perovskite (SrHfO$_{3}$)_8 containing 6 substitutional Ba at Sr positions, SG P2/m, 1 SQS cell, unstressed
functional: r²SCAN+rVV10
remark: not checked against measurements; its symmetry isn't settled
effective coordination number (ECN) of strontium: 11.3
maximum displacement of strontium atoms from their ideal sites: 0.01 Å
average bond length at the Hf sites: 2.079 Å
shortest Hf–X bond (X = any bonded atom): 2.065 Å
effective coordination number (ECN) of hafnium: 6
maximum displacement of hafnium atoms from their ideal sites: 0.02 Å

ditantalum nitride (P-31m, trigonal), migration of the Ag interstitial
functional: HSE06 on r²SCAN geometries
remark: not checked against measurements; a hybrid on so coarse a k-mesh is unreliable in a metal
barrier to migration parallel to the (001) plane: 1.25 eV

La-doped β-Ga$_{2}$O$_{3}$ (C2/m, 4.17% of Ga sites substituted, 1.6×10²¹ cm⁻³), ordered array of neutral impurities, 6 nearest-neighbor O, pure host's r2SCAN lattice, local symmetry C$_{s}$, spin-orbit coupling neglected
functional: LAK on r²SCAN geometries
remark: not checked against measurements
CB group velocity divided by that of the pristine host, corrected for supercell folding and taken at the level one electron per impurity atom would reach: 1
conduction-band unfolding weight at the nominal Fermi energy for one electron per impurity: 91 %
fraction of conduction-band weight on lanthanum at the level one electron per dopant would fill to: 0.7 %
host CB weight on the substitution site before doping (at E$_{F}$ for one electron per dopant): 2.1 %

strained SiO$_{2}$ etching by OH⁻(aq) (ring cluster SiF$_{2}$O(SiH$_{2}$O), Si-O bond broken at SiF$_{2}$-O), 3 extra explicit H2O, [etchant] = 1 M, associative pathway
functional: LC-ωPBE-D3(BJ)/SMD//B3LYP-D4
remark: this method missed its lab check; the change with temperature is unreliable; rough, as its top isn't a saddle
base-10 logarithm of the per-bond Eyring rate in s⁻¹ at 80 °C and an etchant concentration of 1 mol L⁻¹: 5.8

CH$_{3}$CH$_{2}$CH$_{3}$ adsorbate on Mo(321)
functional: optB88-vdW//rev-vdW-DF2
remark: the same calculation in rev-vdW-DF2 missed its lab check on binding energies
harmonic Gibbs free energy of adsorption at 10 Pa and 200 °C: 0.64 eV
harmonic Gibbs free energy of adsorption at 10 Pa and 300 °C: 0.88 eV
harmonic Gibbs free energy of adsorption at 10 Pa and 400 °C: 1.12 eV

hydroxylated MgO(111), with 13.1 bridging OH per nm², after adsorbing 6.6 HF per nm², 0.92 nm² cell
functional: r²SCAN+rVV10
remark: a rebuilt layer, which a real surface needn't reach; from a provisional projection
mean H-O ICOHP for added H bonded to 1 O: -9.21 eV
⟨ICOBI⟩(H–O), added H, CN_O = 1: 0.74

the gas-phase reaction IrCp(C2Me2)(CO) → IrCp(CO) + butyne, C2Me2: 2-butyne, butyne: 2-butyne
functional: CCSD(T)//PBE0-D3(BJ)
remark: not checked against measurements; a ground state's spin is unsure
bond dissociation enthalpy (BDE) at 298 K: 245.9 kJ mol⁻¹

single V atom on freestanding pristine monolayer 1T-SnS$_{2}$
functional: RPBE on r²SCAN+rVV10 geometries
remark: not checked against measurements; assumes that the spin changes freely
through-sheet diffusion barrier from where the atom lands: 2.06 eV
ΔE‡ for passage through the sheet from the most stable site: 3.95 eV

a-InZnO (In:Zn = 1:5), O atom (neighbours Zn at 1.93 Å (which has 4 O), Zn at 1.96 Å (4 O), Zn at 1.98 Å (4 O), Zn at 2.07 Å (4 O); 2.62 Å from the defect) at interstitial H (charge 0; as H on metal; nearest metals Zn at 1.7 Å, Zn at 1.8 Å, Zn at 2.1 Å, Zn at 3.0 Å and Zn at 3.1 Å)
functional: HSE06 on r²SCAN geometries
remark: a learned potential made the glass; the structure isn't a minimum in HSE06; this form is never the stable one in HSE06
¹⁷O isotropic hyperfine coupling constant: -14.3 MHz
principal value of A(¹⁷O) with the smallest magnitude: 2.8 MHz
intermediate-magnitude principal value of the ¹⁷O hyperfine tensor: 3.1 MHz
¹⁷O hyperfine coupling A$_{zz}$ (largest-magnitude principal value): -48.7 MHz

antipolar orthorhombic (Pbca) Hf0.5Zr0.5O2 with La on 3.12% of the cation sites, Sc on 3.12% of the cation sites and compensating vacancies on 1.56% of the O sites, stress-free, one quasi-random Hf15Zr15LaScO63 cell
functional: r²SCAN+rVV10
average Bader charge of La: 2.12 e
average Bader charge of Hf: 2.72 e
average Bader charge of Zr: 2.69 e
average Bader charge of Sc: 2.14 e
average Bader charge of O: -1.36 e

antipolar orthorhombic (Pbca) ZrO2 with Al on 6.25% of the cation sites and compensating vacancies on 1.56% of the O sites, clamped to the polar phase's (001) plane at -3% biaxial strain, in its own lowest orientation, one quasi-random Zr30Al2O63 cell
functional: r²SCAN+rVV10
remark: not checked against measurements
short lattice constant of the pseudocubic cell: 4.892 Å
intermediate pseudocubic lattice parameter: 5.099 Å
length of the longest pseudocubic cell edge: 5.277 Å

gaseous YEtCl2, name: dichloro(ethyl)yttrium
functional: binary-encounter-Bethe (BEB) theory on Hartree-Fock orbitals with an ωB97M-V threshold
remark: not checked against measurements; Hartree-Fock's electronic state may differ from DFT's
maximum total ionisation cross section by electron impact: 15.9 Å²
peak position of the electron-impact ionization cross section: 70 eV